{"formula": "orthorhombic Sm4AlS2", "sg": "Cmcm, orthorhombic", "xc": "r2SCAN+rVV10", "remark": "4f moments left out; the magnetic order is undecided", "maximum local magnetic moment [Bohr magnetons]": 0.08, "saturation magnetic polarisation J_s [T]": 0.05, "absolute value of the spin polarization at E_F [%]": 12}
{"formula": "BaV4O9", "sg": "P2/c", "xc": "r2SCAN+U", "maximum local magnetic moment [Bohr magnetons]": 0.78, "saturation magnetic polarisation J_s [T]": 0.00, "energetic preference for ferromagnetism over the lowest-lying alternative ordering [meV per magnetic atom]": -3}
{"formula": "tetragonal MnGa2", "sg": "P4/mmm, tetragonal", "xc": "DFT (r2SCAN)", "maximum local magnetic moment [Bohr magnetons]": 2.54, "saturation magnetic polarisation J_s [T]": 0.00, "absolute value of the spin polarization at E_F [%]": 0.00, "energetic preference for ferromagnetism over the lowest-lying alternative ordering [meV per magnetic atom]": -30}
{"formula": "orthorhombic GdCoGa2", "sg": "Cmcm, orthorhombic", "xc": "DFT (r2SCAN)", "remark": "the magnetic order is undecided", "maximum local magnetic moment [Bohr magnetons]": 7.13, "saturation magnetic polarisation J_s [T]": 1.22, "absolute value of the spin polarization at E_F [%]": 23}